We ran r2SCAN, with independent particles on tetragonal CaMg4Ag2 in P42/mnm, No. 136 and found that its imaginary refractive index k of the film at 193 nm is 1.34, its film RI at 193 nm is 0.53 and its layer thickness d (OD = 3, λ = 193 nm) is 88 nm.